Computed values

At the r2SCAN+rVV10 level, In2AgLiPo4 (Pc) shows a formation energy of -0.3 eV per atom. According to r2SCAN+rVV10, wolframite-type zinc tungsten oxide has a formation energy of -2.2 eV per atom. In the lab, ZnWO4 (P2/c) shows a formation enthalpy of -1235 kJ/mol, or -2.134 eV/atom (298 K). At the r2SCAN+rVV10 level, FeSrOSe (P6_3mc) shows a formation energy of -1.8 eV per atom. According to r2SCAN+U, Ru2Co3Br12 (P31m) has a formation energy of -0.6 eV per atom. According to r2SCAN+U, Mn2UO6 (C2/m) has a formation energy of -2.5 eV per atom. According to DFT-r2SCAN, gallium orthotantalate (GaTaO4) (Pnc2) has a formation energy of -2.7 eV per atom. At the DFT-r2SCAN level, BeW2B2 (Cmmm) shows a formation energy of -0.2 eV per atom. At the DFT-r2SCAN level, Ir2Ca2Si (Immm) shows a formation energy of -0.7 eV per atom. At the DFT-r2SCAN level, K2BaGeS4 (C2) (no spin) shows a formation energy of -1.4 eV per atom. At the DFT-PBE level, lanthanum monochloride (LaCl) (Fm-3m) shows a formation energy of -1.5 eV per atom. At the DFT-r2SCAN level, CsAgF6 (R-3) (no spin) shows a formation energy of -1.5 eV per atom. At the DFT-PBE level, IrRu5Si4 (P4/mmm) (spin-restricted) shows a formation energy of -0.5 eV per atom. At the DFT-r2SCAN level, SnZrF6 (R-3) shows a formation energy of -3.4 eV per atom. According to DFT-r2SCAN, Li2PrPb6 (I4/mmm) has a formation energy of -0.2 eV per atom. At the r2SCAN+U level, iron monoxide (FeO) (P4_2/m) shows a formation energy of -1.3 eV per atom. In the lab, FeO (wuestite, Fm-3m) shows a formation enthalpy of -272.04 kJ/mol (298.15 K). According to DFT-r2SCAN, AlBN2 (Pna2_1) has a formation energy of -1.3 eV per atom. At the DFT-PBEsol level, Ba(OH)2·H2O (Pm) shows a formation energy of -1.6 eV per atom. Experimentally, Ba(OH)2(H2O) (phase not stated) has a formation enthalpy of -1.621 eV/atom (298 K). According to rev-vdW-DF2, monochlorogermane (GeH3Cl) (Cmc2_1) has a formation energy of -0.2 eV per atom. At the rev-vdW-DF2 level, magnesium chloride hydroxide (Mg(OH)Cl) (R3m) shows a formation energy of -1.9 eV per atom. Measurements on Mg(OH)Cl (phase not stated) find a formation enthalpy of -191.3 kcal/mol (298 K). At the DFT-r2SCAN level, Al2Mo (P6_222) shows a formation energy of -0.2 eV per atom. At the DFT-r2SCAN level, Sr2CrWO6 (I4/mmm) shows a formation energy of -2.8 eV per atom. According to DFT-PBE, TlI-type TlCl (Cmcm) has a formation energy of -1.0 eV per atom. Experiment gives TlCl (Pm-3m) a formation enthalpy of -204.1 kJ/mol (298 K). According to r2SCAN+rVV10, Tl2MgNiCl6 (P4/mmm) has a formation energy of -1.5 eV per atom. At the r2SCAN+U level, MnAgNa2Cl6 (P2_1/c) shows a formation energy of -1.5 eV per atom. At the r2SCAN+U level, CrRbCl2 (P4/mmm) shows a formation energy of -1.4 eV per atom. At the DFT-r2SCAN level, Nb5Ge3B (P63/mcm) shows a formation energy of -0.6 eV per atom. According to DFT-r2SCAN, SnIr2Eu2 (Cmmm) has a formation energy of -0.6 eV per atom. According to DFT-r2SCAN, K2EuNbO4S (P4/nmm) has a formation energy of -2.5 eV per atom. According to r2SCAN+D4, ZrCl3 (Pnma) has a formation energy of -2.0 eV per atom. As measured, ZrCl3 (phase not stated) has a formation enthalpy of -171 kcal/mol (298 K). According to r2SCAN+rVV10, HfBeRb2O4 (I-4) has a formation energy of -2.7 eV per atom. According to r2SCAN+rVV10, ZrPtSe2S2 (P-3m1) has a formation energy of -1.1 eV per atom. According to DFT-PBE, OsMoSi (Pnma) (spin-restricted) has a formation energy of -0.3 eV per atom.